Formula; System; Method; Remark; Electric quadrupole coupling constant C_Q of the O-17 nucleus [MHz]
amorphous InGaZnO4 (a-InGaZnO4); "O atom (bonded to 2 In and 1 Zn; 3.47 Å from the defect) at interstitial H (charge +1; as a hydroxyl; nearest metals Ga at 2.4 Å, Ga at 2.7 Å, Zn at 2.7 Å, Ga at 2.8 Å and Ga at 3.2 Å)"; HSE06 on r²SCAN geometries; "such values missed their lab check; a learned potential made the glass; includes a lasting rearrangement of the glass"; 5.15